A surface O atom (bonded to Hf, and to Hf of the adsorbate; accepting an H bond from O; level with the adsorbate-free surface's top heavy atom) beside the adsorbed product of the step O-Hf(NMe2)3* → O-Hf(NMe2)(NMeCH2)* + HNMe2 (earlier: Hf(NMe2)4 binds at O-H and loses NMe2 as HNMe2) on hydroxylated monoclinic HfO2(-111), with 2.3 terminal OH and 2.3 bridging OH per nm² (coverage 0.76 per nm²) was studied in HSE06 ΔSCF on r2SCAN+rVV10 geometries (remark: its lab check passed, but had no case like this; the product may have lower forms), where its O 1s binding energy (referenced to the vacuum level of the adsorbate-free surface, calibrated to one measured line) equals 534.98 eV and its O 1s chemical shift referenced to the substrate's own O 1s line equals -0.22 eV.

tetragonal (P42/nmc) HfO2 with Mg on 6.25% of the cation sites and compensating vacancies on 3.12% of the O sites (stress-free, one quasi-random Hf30Mg2O62 cell) was studied in hybrid DFT (HSE06) (remark: not checked against measurements; the tetragonal cell is distorted, and is tetragonal only on average), where its direction-averaged optical permittivity equals 4.31.

Within r2SCAN+rVV10//rev-vdW-DF2, SiCl3OH adsorbed on the Si-terminated (112) surface of tetragonal WSi2 (remark: the same calculation in rev-vdW-DF2 missed its lab check on binding energies) is found to have a ΔG_ads (harmonic approximation, 200 °C, 10 Pa) of 0.69 eV, a ΔG_ads (harmonic approximation, 300 °C, 10 Pa) of 0.94 eV and a ΔG_ads (harmonic approximation, 400 °C, 10 Pa) of 1.19 eV.

Within ωB97M-V//ωB97X-D3(BJ), gas-phase fragmentation of the SiHFI⁻ anion to SiFI⁻ and atomic hydrogen (remark: not checked against measurements) is found to have a dissociation energy (T = 0 K) of 3.20 eV.

(111) cleavage with Al replacing Rh atoms at the fracture plane in Rh [Fm-3m] (4.0 Al per nm² or 1 per 4 primitive cells of the plane, neutral cell, cut between atomic planes 2.19 Å apart) was studied in PBEsol on rescaled r2SCAN geometries (remark: the same calculation in r2SCAN missed its lab check), where its change in relaxed cleavage energy per aluminum atom (energy of segregation from the crystal to the cleaved surface, negative means embrittlement) equals -0.17 eV and its relative change in relaxed work of separation with respect to the pure crystal equals -2.3 %.

WOCl4 adsorbed on bare Ge(100), with buckled dimers (p(2×2)) (coverage 0.78 per nm², intact) was studied in r2SCAN+rVV10 (remark: at best metastable, as a reacted form is lower in r2SCAN+rVV10), where its Bader charge on the adsorbate (net, positive for electron loss) equals -0.85 e and its change in vacuum level on adsorption equals 0.78 eV.

Within rev-vdW-DF2, the surface dissociation step CHC* + * → C2* + H* on Co/Si-terminated CoSi2(110) is found to have a length of the breaking C-H bond in the transition state of 1.61 Å, a magnitude of the imaginary frequency at the transition state in the rigid-slab approximation of 847 cm⁻¹, a total net Bader charge of the adsorbed species in the TS geometry of -1.58 e and an E_ZPE(TS) − E_ZPE(IS) of -0.15 eV.

Within ωB97M-V/SMD//B3LYP-D4, In-As bond oxidation in an aqueous medium with HO2⁻ as the oxidant (InAs represented by an In(OH)2(H2O)-AsH2 cluster) (3 further explicit waters, etchant at 1 mol/L, multistep oxidation) (remark: this method missed its lab check; probably too high, as this functional overestimates saddles with a long O-O bond; the metal has fewer neighbors than in many solids, so may react far more easily than its film; the metal may hold too few waters; ωB97M-V's barriers on metals are below measured ones) is found to have a Gibbs energy of activation at 25 °C taken as the largest increase from the reactants or any preceding minimum of 115.3 kJ/mol and a log10 k (Eyring, per bond, k in s⁻¹, 25 °C, 1 M etchant) of -7.4.